Calculations on a surface Zn atom (bonded to 3 O, and to C of the adsorbate; 1.0 Å below the adsorbate-free surface's top heavy atom) beside reacted AlMe3 (split into C2H6Al (on O) and CH3 (on Zn)) on hydroxylated (0001) slab of wurtzite ZnO (bridging OH: 5.6 nm⁻²) (coverage 0.92 × 10¹⁴ cm⁻²) with r2SCAN+rVV10 (remark: the slab has an unscreened polarization field; other products may be lower) yield a Zn-O bond length (min) of 2.02 Å, a length of the longest zinc–oxygen bond of 2.05 Å and a Zn–C bond length to the adsorbate of 2.00 Å.